Calculated properties

Task: estimate the DFT-r2SCAN result for Li on Ga's site next to interstitial H in beta-Ga2O3 [C2/m] (on the Ga site with 4 O neighbours at a mean 1.84 Å, net spin 1 μB at charge 0 and 0 μB at charge -1).
Answer: ΔQ (0/-1) 2.08 amu^½ Å and largest single-atom relaxation between charge states 0 and -1 0.23 angstrom

Q: What does HISS give for a nickel substitutional on titanium (Ni_Ti) in anatase TiO₂ (M_tot = 2 μ_B at q = +2, M_tot = 1 μ_B at q = +1) (remark: the same atoms are lower as another defect)?
A: The ΔQ (+2/+1) is 2.50 amu^½ Å and the largest single-atom relaxation between charge states +2 and +1 is 0.26 angstrom.

Task: estimate the DFT-r2SCAN result for a zinc–cadmium defect pair (Zn_Ga–Cd_Ga) in wurtzite GaN [No. 186] (spin-polarized, total moment 1 μB at charge state -1 and 0 μB at charge state -2, not the lowest-energy structure but a metastable one at charge state -2) (remark: the pair isn't bound at some charges).
Answer: ΔQ (-1/-2) 0.94 amu^½ Å and largest single-atom relaxation between charge states -1 and -2 0.05 angstrom

Q: What does DD-r2SCAN give for a vacancy–sulfur defect pair (V_C–S_C) in 4H-SiC (C(h) and C(k) sites, total magnetization 1 μ_B (q = +3) and 0 μ_B (q = +2)) (remark: the pair isn't bound at some charges)?
A: The ΔQ (+3/+2) is 1.49 amu^½ Å and the largest single-atom relaxation between charge states +3 and +2 is 0.14 angstrom.

Task: estimate the DD-r2SCAN result for O on As's site next to interstitial H in zinc-blende GaAs [F-43m] (net spin 0 μB at charge +2 and 1 μB at charge +1) (remark: one charge is never the lowest (negative U)).
Answer: ΔQ (+2/+1) 4.48 amu^½ Å and largest single-atom relaxation between charge states +2 and +1 0.83 angstrom

Task: estimate the HISS result for N on O's site in monoclinic ZrO2 [P21/c] (on the O site with 3 Zr neighbours at a mean 2.09 Å, net spin 0 μB at charge +1 and 1 μB at charge 0) (remark: one charge is never the lowest (negative U)).
Answer: ΔQ (+1/0) 5.46 amu^½ Å and largest single-atom relaxation between charge states +1 and 0 0.88 angstrom

Q: What does DFT-HSE06 give for a fluorine–germanium defect pair (Fᵢ–Ge_Si) in c-Si (spin-polarized, total moment 1 μB at charge state 0 and 0 μB at charge state -1, not the lowest-energy structure but a metastable one at charge state 0) (remark: one charge is never the lowest (negative U); the pair isn't bound at some charges)?
A: The ΔQ (0/-1) is 1.37 amu^½ Å and the largest single-atom relaxation between charge states 0 and -1 is 0.11 angstrom.

Q: What does DFT-HSE06 give for a hydrogen–vacancy defect pair (Hᵢ–V_Si) in low quartz (SiO₂) (spin-polarized, total moment 1 μB at charge state -2 and 0 μB at charge state -3, not the lowest-energy structure but a metastable one at charge state -2) (remark: one charge is never the lowest (negative U); an unsure charge correction)?
A: The ΔQ (-2/-3) is 2.36 amu^½ Å and the largest single-atom relaxation between charge states -2 and -3 is 0.24 angstrom.

Task: estimate the DFT-HSE06 result for an As vacancy near the interface of Al2O3 on As-terminated In0.5Ga0.5As(001) (3.8 Å into the In0.5Ga0.5As from interface 1, the upper As-terminated (001) face of In0.5Ga0.5As against Al2O3, at a site bonded to 2 Ga + 2 In) (remark: one site in one model; includes a wider rearrangement of the stack; not converged with the cell's size; this method missed its lab check; includes rebonding).
Answer: ΔQ (+1/-1) 20.0 amu^½ Å

Q: What does DD-r2SCAN give for a copper substitutional on tin (Cu_Sn) in rutile SnO₂ [No. 136] (M_tot = 3 μ_B at q = 0, M_tot = 2 μ_B at q = -1) (remark: the spin is unsure)?
A: The ΔQ (0/-1) is 2.80 amu^½ Å and the largest single-atom relaxation between charge states 0 and -1 is 0.15 angstrom.

Q: What does DFT-r2SCAN give for Pd on Al's site in wurtzite AlN [P63mc] (net spin 2 μB at charge -1 and 1 μB at charge -2)?
A: The ΔQ (-1/-2) is 1.96 amu^½ Å and the largest single-atom relaxation between charge states -1 and -2 is 0.17 angstrom.

Task: estimate the DFT-HSE06 result for an oxygen–hydrogen defect pair (Oᵢ–Hᵢ) in bixbyite In₂O₃ [No. 206] (spin-polarized, total moment 1 μB at charge state +2 and 0 μB at charge state +1, not the lowest-energy structure but a metastable one at charge state +1) (remark: the pair isn't bound at some charges).
Answer: ΔQ (+2/+1) 2.89 amu^½ Å and largest single-atom relaxation between charge states +2 and +1 0.30 angstrom

Q: What does DD-r2SCAN give for the hydrogen interstitial (Hᵢ) in rhombohedral perovskite LaAlO₃ (M_tot = 1 μ_B at q = 0, M_tot = 0 μ_B at q = -1) (remark: one charge is never the lowest (negative U))?
A: The ΔQ (0/-1) is 2.37 amu^½ Å and the largest single-atom relaxation between charge states 0 and -1 is 0.72 angstrom.

Task: estimate the DFT-HSE06 result for O interstitial near the amorphous HfO₂/amorphous InGa₃Zn₂O₈ interface (0.4 Å into the amorphous InGa3Zn2O8 from interface 2, bonded to 1 Ga + 1 Hf + 1 O at charge 0, bonded to 1 Ga + 2 Hf + 1 Zn at charge -2) (remark: one site in one model; the glass itself may hold the carrier; this method missed its lab check; includes rebonding).
Answer: ΔQ (0/-2) 11.3 amu^½ Å

Task: estimate the DFT-HSE06 result for a substitutional chlorine dopant (Cl_C) in cubic diamond (C) (M_tot = 2 μ_B at q = +1, M_tot = 3 μ_B at q = 0) (remark: the spin is unsure).
Answer: ΔQ (+1/0) 1.33 amu^½ Å and largest single-atom relaxation between charge states +1 and 0 0.14 angstrom

Task: estimate the DD-r2SCAN result for aluminum on the arsenic site (Al_As) in zincblende AlAs (M_tot = 3 μ_B at q = +1, M_tot = 2 μ_B at q = 0).
Answer: ΔQ (+1/0) 2.07 amu^½ Å and largest single-atom relaxation between charge states +1 and 0 0.15 angstrom

Task: estimate the HISS result for a chlorine substitutional on oxygen (Cl_O) in cubic Y₂O₃ (M_tot = 1 μ_B at q = 0, M_tot = 2 μ_B at q = -1).
Answer: ΔQ (0/-1) 2.81 amu^½ Å and largest single-atom relaxation between charge states 0 and -1 0.15 angstrom

Q: What does DFT-HSE06 give for an O vacancy near the interface of orthorhombic HfO2(100) on amorphous SiO2 (1.8 Å into the orthorhombic HfO2 from interface 2, at a site bonded to 3 Hf) (remark: one site in one model; not converged with the cell's size; this method missed its lab check; includes rebonding)?
A: The ΔQ (0/-2) is 9.6 amu^½ Å.

Task: estimate the DFT-HSE06 result for Ga replacing Si near the interface of SiO₂ on the polar GaN surfaces (interface 2 between GaN (N face, (0001̄)) and amorphous SiO₂, 2.0 Å into the SiO₂, mixed site with 1 N and 3 O neighbours) (remark: one site in one model; involves a charge at which the stack's own anions bond to each other; this method missed its lab check; includes rebonding).
Answer: ΔQ (+1/0) 14.4 amu^½ Å

Q: What does DFT-HSE06 give for Hf on the Si site near the interface of HfO₂ on Si(001) (1.3 Å into the Si from interface 2, the lower (001) face of Si against HfO2, at a site bonded to 4 Si) (remark: one site in one model; includes a wider rearrangement of the stack; not converged with the cell's size; its depth differs with its charge; includes rebonding)?
A: The ΔQ (+2/0) is 32.4 amu^½ Å.

Q: What does HISS give for a silicon–aluminum defect pair (Si_N–Al_Si) in beta-Si₃N₄ [No. 176] (nitrogen site having 3 silicon neighbours, mean distance 1.73 Å, excess of spin-up over spin-down worth 1 μB at charge +3 and 0 μB at charge +2, charge +3 relaxed to a metastable form) (remark: it has rearranged away from the named sites; one charge is never the lowest (negative U))?
A: The ΔQ (+3/+2) is 1.42 amu^½ Å and the largest single-atom relaxation between charge states +3 and +2 is 0.12 angstrom.

Task: estimate the DFT-r2SCAN result for a vacancy–sulfur defect pair (V_O–S_O) in wurtzite ZnO (M_tot = 1 μ_B at q = +1, M_tot = 0 μ_B at q = 0) (remark: one charge is never the lowest (negative U)).
Answer: ΔQ (+1/0) 5.30 amu^½ Å and largest single-atom relaxation between charge states +1 and 0 0.39 angstrom

Q: What does DD-r2SCAN give for a nitrogen substitutional on oxygen (N_O) in ordered Hf₀.₅Zr₀.₅O₂ [No. 7] (O site, 2 Hf + 2 Zr neighbours at a mean 2.19 Å, net moment 1 μB at charge 0 and 0 μB at charge -1, metastable form at charge 0) (remark: one charge is never the lowest (negative U))?
A: The ΔQ (0/-1) is 2.99 amu^½ Å and the largest single-atom relaxation between charge states 0 and -1 is 0.12 angstrom.

Q: What does DFT-HSE06 give for a regular O atom (as a self-trapping site) near the interface of amorphous HfO2 on amorphous InGaZn4O7 (3.7 Å from interface 1 in a-HfO₂, coordinated by 2 Hf) (remark: one site in one model; a metastable level; this method missed its lab check; includes rebonding)?
A: The ΔQ (+2/+1) is 9.2 amu^½ Å.